Simulation summary

the gas-phase protolysis SiH3N(CH3)2 + N2H4 → SiH2(N(CH3)2)(NHNH2) + H2 was studied in transition-state theory with Eckart tunneling on PW6B95-D3(BJ)//ωB97X-D3(BJ) (remark: the same calculation in ωB97M-V missed its lab check on rates), where its log10 of the rate constant in cm³ molecule⁻¹ s⁻¹ (100 °C, high-pressure limit) equals -32.7, its log10 of the rate constant in cm³ molecule⁻¹ s⁻¹ (200 °C, high-pressure limit) equals -29.1, its log10 of the rate constant in cm³ molecule⁻¹ s⁻¹ (300 °C, high-pressure limit) equals -26.6 and its log10 of the rate constant in cm³ molecule⁻¹ s⁻¹ (400 °C, high-pressure limit) equals -24.8.

gaseous OsOCl3 (name: trichlorooxoosmium) was studied in binary-encounter-Bethe (BEB) theory on Hartree-Fock orbitals with an ωB97M-V threshold (remark: not checked against measurements; Hartree-Fock's electronic state may differ from DFT's), where its electron-impact ionization rate coefficient (Maxwellian electrons, kT = 2 eV) equals 1.7e-16 m³/s, its electron-impact ionization rate coefficient (Maxwellian electrons, kT = 3 eV) equals 1.8e-15 m³/s, its electron-impact ionization rate coefficient (Maxwellian electrons, kT = 5 eV) equals 1.4e-14 m³/s and its electron-impact ionization rate coefficient (Maxwellian electrons, kT = 10 eV) equals 8.5e-14 m³/s.

Within HSE06, a regular Si-O bond near the interface of monoclinic HfO2(001) on amorphous SiO2 (0.6 Å into the amorphous SiO2 from interface 1, total charge 0, reaction: Si-O + H2O → Si-OH + H-O) (remark: one path at one site in one model; the bonds that change differ from those named; not checked against measurements) is found to have an energy of the initial state relative to the neutral site alone and H2O in the gas of -0.20 eV, an energy of the transition state relative to the neutral site alone and H2O in the gas of 1.39 eV and an energy of the final state relative to the neutral site alone and H2O in the gas of -0.11 eV.

The reaction H(g) → H(surface) on H-adsorbed bixbyite-phase In2O3(111) (surface density 6.8 H nm⁻², no preadsorbed species) (1.78 nm² cell) was studied in HSE06//r2SCAN+rVV10 (remark: not checked against measurements; a rebuilt layer, which a real surface needn't reach; electrons probably enter the slab's conduction band, so it's sensitive to the cell and method; its electronic state is in doubt), where its mean reaction energy (from zero up to this coverage) equals -2.54 eV.